Calculations on BaZnO2 (I-42d, no. 122) (spin-unpolarized) with r²SCAN+U yield a calculated least direct gap of 2.92 eV.
With PBE, we obtain for Lu7Ir2S2 (Imm2, no. 44) a volume of 22.5 Å³ per atom.
With r²SCAN+U fit to orders, mean field, we obtain for TiWO4 (I4_1md, no. 109) a mean-field Curie temperature by the fit to orders of 228 K.
With r2SCAN, we obtain for ScVO4 (P3_112, no. 151) an energy of formation of -3.01 eV per atom.
Calculations on Rb9Ni8O17 (P1, no. 1) with r²SCAN+U yield an energy of formation of -1.18 eV per atom.
Calculations on TiVMo2O6 (R3, no. 146) with r2SCAN yield an energy of formation of -2.35 eV per atom.
With HSE06, we obtain for BaIn2Te4 (Cccm) a calculated least direct gap of 1.84 eV.
With r²SCAN+rVV10, we obtain for RbZnBr3 (Pm-3m, no. 221) a net moment of 0.00 μB per atom.
Calculations on CaGa2Se4 (Cc, no. 9) with r²SCAN+D3 yield a density of 4.67 g/cm³. In the lab, CaGa2Se4 (BaIn2Se4 type, Fddd) shows a density of 4.68 g/cm³ (directly measured density).
Calculations on Cs3Mg2HgBi3 (Pmmn, no. 59) with HSE06 yield a calculated least direct gap of 0.33 eV.
With r2SCAN, we obtain for Li4WO5 (I4, no. 79) an energy of formation of -2.36 eV per atom.
Calculations on KNiSnO4 (C2/m) with r2SCAN yield a volume of 14.4 Å³ per atom.
Calculations on delta-K3AlF6 with r²SCAN0 yield a net moment of 0.00 μB per atom.
Calculations on YbNi4B (P6/mmm, no. 191) with r2SCAN yield an energy of formation of -0.39 eV per atom.
Calculations on YbYAlO4 (I4mm) with r2SCAN yield a net moment of 0.00 μB per atom.
Calculations on Mn2PdSn (F-43m) with PBE yield an energy of formation of -0.08 eV per atom.
With r2SCAN, we obtain for PdAu2Bi3 (R3m, no. 160) a density of 12.68 g/cm³, an energy above competing phases of 68 meV/atom, a cohesive energy of 3.02 eV/atom and a states at Fermi level of 0.43 per eV per atom.
Calculations on MnGeTe2 (R-3m, no. 166) with r2SCAN yield a net moment of 0.00 μB per atom.
Calculations on NiZr2S4 (Cm, no. 8) with DD-r²SCANH with spin-orbit coupling yield a calculated band gap of 0.46 eV.
Calculations on Ca2Ni3Mn2O12 (P-1, no. 2) with r²SCAN+U yield a volume of 11.4 Å³ per atom.
Calculations on Ba2Mn2O5 (Cmcm, no. 63) with r²SCAN+U yield a volume of 14.7 Å³ per atom.
With r²SCAN+D4, we obtain for N3S4Cl (Fmm2) an energy of formation of 0.34 eV per atom.
With r²SCAN+U+rVV10, we obtain for Cs3FeCl5 (P21/m) a volume of 30.6 Å³ per atom.
With r²SCAN+rVV10, we obtain for BaRu2O6 (Fm-3m, no. 225) an energy of formation of -1.53 eV per atom.